First-principles data

* Co$_{3}$FeMn$_{4}$ (Immm, no. 71): r2SCAN volume per atom 12 A^3/atom
* I4/mcm Co2B(211) on Pm-3m TmAu(100): r2SCAN+rVV10 work of separation per unit area 4.21 J/m², d$_{min}$ (film–substrate) 2.60 Å, work function difference (Co$_{2}$B minus TmAu) 1.44 eV
* HfTe$_{2}$/monolayer ZrSe$_{3}$ junction: r2SCAN+rVV10 with HSE06 band edges (remark: this method failed a lab check: a barrier's change between two contacts, against spectra) Schottky barrier to the conduction band 0.386 eV, Schottky barrier to the valence band 0.838 eV
* cubic Au (111)/orthorhombic CdP$_{2}$ (110) contact: r2SCAN+rVV10 with HSE06 band edges (remark: this method failed a lab check: a barrier's change between two metals on one substrate) Schottky barrier to the conduction band 1.20 eV, Schottky barrier to the valence band 0.913 eV; vs experiment: Au on CdP2: Schottky barrier for electrons 1.17 eV (single crystal, 2e+16 carriers per cm³, n-type, metal deposited in vacuum, cleaved surface)
* rhombohedral NaLuS$_{2}$ (10$\bar{1}$4) deposited on cubic SrS (100): r2SCAN+rVV10 with HSE06 band edges valence band offset ΔE$_{v}$ (positive if lower in SrS) -0.160 eV, conduction band offset ΔE$_{c}$ (positive if lower in SrS) -0.329 eV
* cubic TiN (100)/orthorhombic KO (010) stack, coincidence cell 2: r2SCAN+rVV10 d$_{min}$ (film–substrate) 2.14 Å, interface dipole 2.69 eV
* Fm-3m YSe(100) on Fm-3m SrO(100): r2SCAN+rVV10 d$_{min}$ (film–substrate) 2.14 Å, interface dipole 1.69 eV
* monoclinic ZnSiO$_{3}$ (110) deposited on rhombohedral RbSmO$_{2}$ (0001): r2SCAN+rVV10 with HSE06 band edges (remark: 4f levels left out) valence band offset ΔE$_{v}$ (positive if lower in RbSmO$_{2}$) -4.68 eV, conduction band offset ΔE$_{c}$ (positive if lower in RbSmO$_{2}$) -4.02 eV